Compound, Space group, Case, Method, Remark, Conduction-band effective mass [m_e], observed
In7AlP8, Amm2, -, DFT-r2SCAN, -, 0.10, -
SrB2PtO6, R-3, "(0001)-plane biaxial strain: -3.6%, cell clamped out of plane", DFT (LDA), -, 2.07, -
NaAg2InCl6, R3, -, DFT-PBEsol, -, 0.37, -
Rh2O3(II)-type In2O3, -, applied [001]–[010] shear of +2.4%, DFT-PBEsol, -, 0.14, unstrained In2O3 (Ia-3): electron mass = 0.3 m_e (density-of-states)
Mg2TiGeO6, C2/m, -, DFT-PBEsol, doubtful, 1.19, -
GeF4, C2/c, "+3% biaxial strain in the (010) plane, other dimensions held", r2SCAN+D3(BJ), -, 0.73, -
corundum-type Mg4Ta2O9, -, -, DFT-PBEsol, -, 1.11, -
Sr2VO3, C2/m, -, HISS, -, 0.75, -